Q: What does r2SCAN+rVV10 shifted to the HSE06 gap give for Br$_{4}$H$_{2}$TbTm (P$\bar{6}$m2, hexagonal)?
A: The refractive index n (λ → ∞) is 2.09, the optical dielectric constant is 4.37, the optical constant n at 589 nm is 2.15, the birefringence in the long-wavelength limit is 0.070, the birefringence Δn at 589 nm is 0.084 and the Abbe's number is 26.

Q: What does r2SCAN+rVV10 shifted to the HSE06 gap give for Cs3LuAs2 (Ibam)?
A: The refractive index n (λ → ∞) is 2.41, the optical dielectric constant is 5.79, the optical constant n at 589 nm is 2.85, the birefringence in the long-wavelength limit is 0.075, the birefringence Δn at 589 nm is 0.176 and the threshold energy for direct absorption of 1 per micrometer is 1.82 eV.